Calculated properties

| formula | symmetry | method | result |
|---|---|---|---|
| In3O3N | R-3m | r2SCAN | shear modulus 60.1 GPa; Young's modulus 160 GPa; Poisson ratio 0.33; density 7.03 g/cm³; hydrostatic bulk modulus 161 GPa; universal anisotropy index 0.59 |
| NaTlCdCl4 | P21/m | r²SCAN+rVV10 | nearest neighbours (Cd–Cl) 2.44 Å; nearest neighbours (Na–Cl) 2.76 Å; nearest neighbours (Tl–Cl) 3.04 Å |
| Cs2Cu2USe4 | C2/m | r²SCAN+rVV10 | theoretical least direct gap 0.65 eV |
| Mg2Ag5Au | Pbam | r2SCAN | wavelength (dip in reflectance) 510 nm; reflectance (dip in reflectance) 66 % |
| Ca2PBr | R-3m | r²SCAN+rVV10 | hole mass (in the ab plane) 1.7 m_e; hole mass (along c) 3.3 m_e |
| rock-salt YS | Fm-3m | r2SCAN | colour CIELAB (L*) 91; colour CIELAB (a*) -5; colour CIELAB (b*) 29; colour CIELAB (C*) 30 |
| Nb3Te2 | I4/mmm | r²SCAN+rVV10 | shear modulus 32.5 GPa; Young's modulus 83.5 GPa; Poisson ratio 0.29; density 7.86 g/cm³; hydrostatic bulk modulus 51.4 GPa; universal anisotropy index 6.1 |
| NaLa2PaN4 | Fmm2 | r2SCAN | nearest neighbours (Pa–N) 2.20 Å; nearest neighbours (Na–N) 2.52 Å; nearest neighbours (La–N) 2.57 Å |